DFT results

According to rev-vdW-DF2, atomic O on the Al-terminated γ-TiAl(110) surface (indices of the four-atom cell, the most weakly bound atom of an adsorbed layer of 10.2 O atoms/nm² (7 per cell), with the others left on the surface, most stable site) has a height h of O above the top atoms of the bare surface of 0.05 Å, an O–Al NN distance of 1.88 Å, an O–Ti NN distance of 2.15 Å, a distance between O and its nearest O neighbour in the adsorbed layer of 2.84 Å and a Bader net atomic charge Q(O) of -1.59 e.